First-principles data

DFT-HSE06 run on (11-20)-oriented ordered Hg0.25Zn0.75S surface [#156], 9.6 Å thick film finished: surface energy = 0.31 J/m²
DFT-HSE06 run on La2AgIn3 [#156] (remark: doubtful: it includes the strain energy of another functional's geometry) finished: formation energy = -0.63 eV per atom
DFT-PBEsol run on (010)-oriented PtSn4-type IrSn4 surface, 11.5 Å thick film finished: density of states within about 0.2 eV of the Fermi level = 0.533 states/eV per atom
HLE16 run on (110)-oriented Ba4P2O surface [#64], 16.2 Å thick film finished: electron affinity = 1.40 eV
DFT (LDA) run on NaCl-type magnesium telluride finished: onset of strong absorption (10 per μm) = 2.334 eV, reflectance at 589 nm = 34.92 %, refractive index at 589 nm = 3.887, extinction coefficient at 589 nm = 0.087, refractive index at 193 nm = 1.167, extinction coefficient at 193 nm = 2.649
HSE03 run on (100)-oriented LaAuGaAl2 surface [#44], 6.5 Å thick film (remark: doubtful: it includes the strain energy of another functional's geometry) finished: surface energy = 1.21 J/m²
SG4 run on (001)-oriented La5Pt2 surface [#15], 7.2 Å thick film finished: work function = 2.81 eV
DFT-HSE06 run on SrTa2O6 (strontium metatantalate) [#12] finished: computed band gap = 5.83 eV [expt.: SrTa2O6 (orthorhombic, Pnma): band gap = 4.4 eV]
SCAN+rVV10 run on (110)-oriented AgIn4 surface [#139], 7.0 Å thick film (remark: doubtful: it includes the strain energy of another functional's geometry) finished: surface energy = 0.51 J/m²
DFT-r2SCAN run on (100)-oriented CoNiSi2 surface [#4], 8.8 Å thick film finished: mean distance to the nearest neighbour = 2.250 Å, distance between the film's outermost nuclei = 7.824 Å, shortest distance between two atoms = 2.199 Å
r²SCAN+rVV10 run on CuMn2Se4 [#227], neutral Se_Cu defect, 28-atom host supercell finished: density of states within about 0.4 eV of the Fermi level = 0.349 states/eV per atom, spin polarisation near the Fermi level = 88.93 %, net spin moment of the cell = 29 μB, largest spin moment on one atom = 3.930 μB
DFT-PBEsol run on HfAgZn14 [#38], neutral Ag_Zn defect (next to 11 Zn), 32-atom host supercell finished: mean outward shift of the defect site's first shell of neighbours = 0.034 Å, largest shift of a host atom = 0.195 Å